compound & case & theory & remark & strongest-binding-site segregation energy, relative to the most stable site in bulk Cu (negative if bound) [eV] \\
\hline
O in fcc Cu (at the Σ3 (111)[1-10] coherent twin STGB) & 1.51 solute atoms per nm² & r2SCAN meta-GGA & this method missed its lab check & -0.09 \\